First-principles data

Ti5C4N (R-3m) by TM -> D(E) averaged from about 0.4 eV below to about 0.4 eV above EF 0.219 states/eV per atom
BaSrPd2Pb6 (Amm2) by hybrid DFT (HSE06) -> D(E) averaged from about 0.4 eV below to about 0.4 eV above EF 0.338 states/eV per atom, mixing energy relative to SrPdPb3 and BaPdPb3 in the I4mm structure 0.421 meV per atom
Pt2CuAl (P4/mmm), In-on-Cu substitution, 8.33% In-doped by DFT (PBEsol) -> D(E) averaged from about 0.4 eV below to about 0.4 eV above EF 0.211 states/eV per atom
Sr2TiGaO6 (Fm-3m) by DFT (r2SCAN) -> D(E) averaged from about 0.4 eV below to about 0.4 eV above EF 0.574 states/eV per atom
MoVS3Se (Pmm2) by HSE12 -> D(E) averaged from about 0.4 eV below to about 0.4 eV above EF 0.282 states/eV per atom
W3Ge (Pm-3n), neutral W vacancy, 32-atom cell by DFT (PBEsol) -> D(E) averaged from about 0.4 eV below to about 0.4 eV above EF 0.464 states/eV per atom
Ba2Au3CuAs4 (C222), Li substituting for Au (5-fold site), 1 in 9 by DFT (r2SCAN) -> D(E) averaged from about 0.4 eV below to about 0.4 eV above EF 0.355 states/eV per atom
ScPdGa4 (P21/m), Zn substituting for Ga (5-fold site), 1 in 16 by DFT (r2SCAN) -> D(E) averaged from about 0.4 eV below to about 0.4 eV above EF 0.282 states/eV per atom
Y2Ir3GaSi4 (C222) by HSE12 -> D(E) averaged from about 0.4 eV below to about 0.4 eV above EF 0.343 states/eV per atom
ZrCoSi (Pnma) by r²SCAN+SOC -> D(E) averaged from about 0.4 eV below to about 0.4 eV above EF 0.655 states/eV per atom
Sc2SbSe (P-6m2) by DFT (PBEsol) -> D(E) averaged from about 0.4 eV below to about 0.4 eV above EF 0.527 states/eV per atom
LaCo3Rh2 (Cmmm) by DFT (PBEsol) -> D(E) averaged from about 0.4 eV below to about 0.4 eV above EF 1.553 states/eV per atom, spin polarization near the Fermi level -45.53 %, largest single-site spin moment (m_max) 1.577 μB